Calculated properties

* Li2TaNbO6 (space group R3), neutral Nb_{Li} center (site 1 of 2), 40-atom host supercell, chemical potentials taken from the elemental phases: GGA-PBEsol energy of formation 2.35 eV
* NaTh3 (space group Pm-3m), neutral Th_{i} center, 32-atom simulation cell, Na-rich chemical potentials: SevenNet-l3i5 (machine-learned potential) energy of formation -0.13 eV
* Pb8SSe3Te4 (space group C2/m), neutral S_{Se} center (site 1 of 2), 32-atom host supercell, chemical potentials taken from the elemental phases: GGA-PBEsol energy of formation 0.02 eV
* LiB2C4 (space group Amm2), neutral B_{Li} center, 28-atom host supercell, chemical potentials taken from the elemental phases: WC (remark: doubtful: it includes the strain energy of another functional's geometry) energy of formation 1.70 eV
* zinc-blende cadmium sulphide, neutral H_{i} center, 32-atom simulation cell, S-rich chemical potentials: PBE+D3(BJ) (remark: doubtful: it includes the strain energy of another functional's geometry) energy of formation 1.96 eV
* LaBeSbO (space group P4/nmm), neutral Vac_{La} center, 32-atom host supercell, chemical potentials taken from the elemental phases: GGA-PBE energy of formation 6.31 eV
* Mg4GeSiO8 (space group P3m1), neutral Vac_{Mg} center (site 2 of 2), 28-atom host supercell, chemical potentials taken from the elemental phases: r2SCAN+D3(BJ) (remark: doubtful: it includes the strain energy of another functional's geometry) energy of formation 11.35 eV
* Ga2AlSb3 (space group P3m1), neutral Al_{Sb} center (next to 3 Al and 1 Ga), 24-atom host supercell, chemical potentials taken from the elemental phases: MACE-MPA-0+D3(BJ) (machine-learned potential) energy of formation 1.62 eV